{"formula": "Si(100)-(2×1) with Cl-saturated dimers (1 Cl on each dimer Si)", "case": "one impact of a neutral 75 eV Ar atom, incident along the normal, aimed at a point 0.1 Å from the highest atom, which is Cl, on a line that passes 0.10 Å from Cl 1.9 Å above the top and 0.67 Å from Si at the top, slab at 0 K, depths below the host's highest atom, negative above it", "xc": "r2SCAN molecular dynamics", "remark": "one trajectory, not a mean", "potential energy change at 404.2 fs [eV]": 35.35, "potential energy change at 488.2 fs [eV]": 31.09}
{"formula": "bare Si₀.₅Ge₀.₅(100)-p(2×2) with asymmetric dimers", "case": "one impact of a neutral 15 eV Ar atom, incident along the normal, aimed at a point 0.1 Å from the middle of the widest gap between the top atoms, on a line that passes 0.51 Å from Ge 2.9 Å below the top and 1.52 Å from Ge 4.3 Å below the top, slab at 0 K, depths below the host's highest atom, negative above it", "xc": "r2SCAN molecular dynamics", "remark": "one trajectory, not a mean", "potential energy change at 227.3 fs [eV]": 5.50, "potential energy change at 311.3 fs [eV]": 3.20}